Calculated properties

compound  space group  method  remark  mixing energy relative to GdAg and LiAg in the Pm$\bar{3}$m structure [meV per atom]
LiGdAg2  P4/mmm  WC  doubtful: it includes the strain energy of another functional's geometry  106.5